## Sb at the Cu(111)/Ru(0001) coincidence interface, substituted for Cu at a distance of 3.2 Å from the interface, solute areal density 1/(0.72 nm²), lattice-matched with 13:12 surface cells at a relative rotation of 16.1°, Ru lattice strained -2.7% and -2.7%
r²SCAN results
remark: not checked against measurements; an idealized interface, with no sites tried inside the Ru
ΔE_seg (bulk Cu substitutional reference, negative = exothermic segregation): -0.04 eV

## Zn at the Σ11 (332)[1-10] symmetric tilt grain boundary in fcc Cu, substituting for Cu 1.1 Å from the boundary plane, one solute atom per 1.20 nm²
r²SCAN results
remark: this method missed its lab check
ΔE_seg (bulk Cu substitutional reference, negative = exothermic segregation): -0.07 eV

## V at the coincidence interface of Cu(111) with N-terminated TiN(111), substituting on the most open Cu site, one solute atom per 0.66 nm², matched at 4:3 surface cells, rotated by 30°, TiN strained by -2.4% and -2.4%
r²SCAN results
remark: not checked against measurements; an idealized interface, with no sites tried inside the TiN; the two sides sheared, so it depends on the coverage
ΔE_seg (bulk Cu substitutional reference, negative = exothermic segregation): -0.04 eV